{"formula": "Pt₃Rh (112̄0)", "sg": "R3̄m", "case": "8.2 Å thick film", "xc": "DFT-HSE06", "DOS near EF (about ±0.2 eV) [states/eV per atom]": 1.054}
{"formula": "Cu₂AgPSe₄ (100)", "sg": "I4̄2m", "case": "11.4 Å thick film", "xc": "N12-SX", "computed energy gap [eV]": 1.92}
{"formula": "CoCuAl", "sg": "P3m1", "xc": "PET-OMat-S (machine-learned potential)", "ΔEf [eV/atom]": -0.03}
{"formula": "BiCs₄SbO₅", "sg": "Cm", "xc": "DFT-r2SCAN", "remark": "doubtful", "mh* (harmonic average over directions) [m0]": 3.184}
{"formula": "Zr5ZnPb3", "sg": "P63/mcm", "xc": "PET-MAD-S 1.6 (machine-learned potential)", "volume [Å3/atom]": 22.1}
{"formula": "Ag₂LiFrS₂", "sg": "C2/m", "xc": "DFT-PBEsol", "mh* (harmonic average over directions) [m0]": 0.649, "Hill-averaged shear modulus GH [GPa]": 6.49, "isotropic Young's modulus in the Voigt–Reuss–Hill (VRH) scheme [GPa]": 16.44, "highest zone-center phonon frequency of the computed cell [cm-1]": 559.7, "median optical excitation energy [eV]": 5.031, "mixing energy relative to FrLi₃S₂ and FrAg₃S₂ in the P3̄m1 structure [meV per atom]": -20.40}
{"formula": "IrRhNiAl3", "sg": "P3m1", "xc": "DFT-PBEsol", "DOS near EF (about ±0.4 eV) [states/eV per atom]": 0.497}
{"formula": "Ag₃Ca₃AsSb₂ (101̄0)", "sg": "P6̄2m", "case": "6.3 Å thick film", "xc": "DFT-r2SCAN", "surface energy [J/m2]": 0.91}
{"formula": "Cr₃Zn₂O₈", "sg": "C2/m", "xc": "DFT (LDA)", "remark": "doubtful: it includes the strain energy of another functional's geometry", "ΔEf [eV/atom]": -1.99}
{"formula": "MoTa₃ (010)", "sg": "P2₁/m", "case": "9.2 Å thick film", "xc": "rev-vdW-DF2", "DOS near EF (about ±0.2 eV) [states/eV per atom]": 0.935}
{"formula": "ScLa₄Mg₃", "case": "film with its surfaces parallel to the (110) planes, thickness: approx. 11 Å", "xc": "rVV10", "computed energy gap [eV]": 0.00}
{"formula": "LaAl3O6", "sg": "C2/c", "case": "Sr substituting for La, 1 in 4", "xc": "r²SCAN+D3(BJ)", "substitutional energy [eV]": 4.05}
{"formula": "YPSe4", "case": "sheet", "xc": "HISS+SOC", "ionization energy [eV]": 6.91}
{"formula": "RhLaMgSi₂", "sg": "I4̄m2", "xc": "r²SCAN+SOC", "DOS near EF (about ±0.4 eV) [states/eV per atom]": 0.461}
{"formula": "ordered In₀.₅Al₀.₅N", "sg": "Cm", "case": "neutral indium interstitial (Inᵢ), 32-atom simulation cell", "xc": "DFT-r2SCAN", "maximum displacement of a host atom from its unrelaxed position [angstrom]": 1.198}
{"formula": "TiMo7N8", "sg": "P-6m2", "xc": "PET-OMat-S (machine-learned potential)", "Hill-averaged shear modulus GH [GPa]": 201.7, "isotropic Young's modulus in the Voigt–Reuss–Hill (VRH) scheme [GPa]": 504.3, "C11 [GPa]": 567.2, "C12 [GPa]": 206.4, "C13 [GPa]": 198.5, "C33 [GPa]": 694.4}
{"formula": "Al₂AsN", "sg": "Cm", "xc": "PET-OMAD-S (machine-learned potential)", "ΔEf [eV/atom]": -0.77}
{"formula": "TaZr₂SeS₄Te", "sg": "Cm", "xc": "HSE06+D3(BJ)", "volume [Å3/atom]": 21.8}
{"formula": "W2ReS4Se2", "sg": "Cm", "xc": "SG4", "DOS near EF (about ±0.2 eV) [states/eV per atom]": 0.513}
{"formula": "SnGeSi₄ (100)", "sg": "I4̄m2", "case": "slab thickness 4.0 Å, H-passivated", "xc": "optPBE-vdW", "CBM depth below vacuum [eV]": 3.31}
{"formula": "Ge4SSe3", "sg": "Pm", "case": "Cl substituting for S (site 1 of 2), 1 in 4", "xc": "rVV10", "substitutional energy [eV]": 0.24}
{"formula": "Sn₆Co₆Ti (101̄1)", "sg": "P6/mmm", "case": "12.0 Å thick film", "xc": "BEEF-vdW", "remark": "doubtful", "DOS near EF (about ±0.2 eV) [states/eV per atom]": 0.955, "spin polarisation in the vicinity of the Fermi level [%]": -18.75, "largest on-site spin moment [μ_B]": 1.144}
{"formula": "AlHf₂C MAX phase (101̄0)", "case": "11.2 Å thick film", "xc": "r²SCAN+D3(BJ)", "DOS near EF (about ±0.2 eV) [states/eV per atom]": 0.500}
{"formula": "MnBaAs₂O₈ (100)", "sg": "C2/m", "case": "4.0 Å thick film", "xc": "HISS", "remark": "not the ground state", "CBM depth below vacuum [eV]": 5.96}
{"formula": "In₂CrSe₄", "sg": "Imma", "xc": "BEEF-vdW", "DOS near EF (about ±0.4 eV) [states/eV per atom]": 0.308, "spin polarisation in the vicinity of the Fermi level [%]": 1.60, "largest on-site spin moment [μ_B]": 3.154}
{"formula": "HgSb₂SeSCl₂", "sg": "Cm", "xc": "DFT-HSE06", "remark": "doubtful: it relaxed to a cell whose proportions differ from the given one's by over 8%", "ΔEf [eV/atom]": -0.44}
{"formula": "Pd₃Pt₄Mn", "sg": "C2/m", "case": "copper replacing palladium (Cu_Pd) (next to 4 Mn and 8 Pt), substituted fraction x = 1/12", "xc": "DFT-r2SCAN", "remark": "doubtful", "substitutional energy [eV]": 0.04}
{"formula": "Nb₂PdSe₆", "sg": "C2/m", "xc": "r²SCAN+rVV10", "mean interatomic distance between selenium and its 3 nearest neighbouring atoms [angstrom]": 2.597}
{"formula": "Hg2InSe", "sg": "C2/m", "case": "(110) surface, 7.8 Å film", "xc": "DFT-PBEsol", "surface energy [J/m2]": 0.25}
{"formula": "ordered Sn₀.₃₁₂₅Ge₀.₄₃₇₅Si₀.₂₅", "sg": "P3m1", "case": "lead replacing tin (Pb_Sn) (next to 3 Si and 1 Sn), substituted fraction x = 1/15", "xc": "DFT-r2SCAN", "lattice parameter a [angstrom]": 4.165, "c-axis lattice parameter [angstrom]": 27.48, "average nearest-neighbor distance at the 4-coordinate dopant site [angstrom]": 2.683, "ΔV/V (per-atom volumes) [%]": 0.387}
{"formula": "CuPtZr₄", "sg": "I422", "xc": "rev-vdW-DF2", "DOS near EF (about ±0.2 eV) [states/eV per atom]": 1.063}
{"formula": "ordered Sn₀.₁₈₇₅Si₀.₈₁₂₅", "sg": "Cm", "case": "arsenic replacing silicon (As_Si) (site 5 of 13), substituted fraction x = 1/26", "xc": "MS-PBEl", "remark": "doubtful: it includes the strain energy of another functional's geometry", "substitutional energy [eV]": 0.60}